First-principles data

Compound	Symmetry	Case	Theory	Remark	Spin-up minus spin-down electron count in the atom's Voronoi cell [electrons]
monoclinic ZrO2	P2_1/c	Hg_{Zr}, charge -1, spin 1/2, about C1 symmetry, nucleus: Hg with 6 O at 2.12 to 2.43 Å, part of the defect, 2.2 Å from the atom with the most spin	DD-PBE0 on HSE06 geometries	this charge is never the stable one	0.195
MgO	-	Na_{Mg}-Ga_{Mg} associate, charge -1, spin 1/2, about C2v symmetry, nucleus: Ga with 6 O at 2.08 to 2.29 Å, part of the defect and with the most spin	r2SCAN on HSE06 geometries	this charge is never the stable one	0.384